{"compound": "ZrI4 adsorbed on α-cristobalite SiO2(101) with 4.9 × 10¹⁴ single silanols per cm²", "system": "associative (non-dissociative) adsorption at 0.61 nm⁻²", "method": "r2SCAN+rVV10", "surface distortion energy [eV]": 0.19, "distortion energy of the adsorbate, E_dist,ads [eV]": 0.35, "interaction term of the adsorption energy, with adsorbate and surface in their deformed geometries [eV]": -1.58, "nonlocal dispersion component of E_ads [eV]": -0.45, "change in zero-point vibrational energy on adsorption [eV]": 0.01, "highest harmonic vibrational frequency of the adsorbate [1/cm]": 243}
{"compound": "amorphous In-Ga-Zn oxide (In:Ga:Zn = 5:1:3)", "system": "O atom (bonded to 1 In, 1 Ga and 1 Zn; to 2 In, 1 Ga and 1 Zn without the defect; 3.28 Å from the defect) at interstitial H (charge +1; as a hydroxyl; nearest metals Zn at 2.6 Å, In at 2.8 Å, Zn at 2.8 Å, In at 2.9 Å and Ga at 3.0 Å)", "method": "LAK on r2SCAN geometries", "remark": "such values missed their lab check; a learned potential made the glass; includes a lasting rearrangement of the glass", "¹⁷O quadrupole coupling constant (C_Q) [MHz]": 4.21}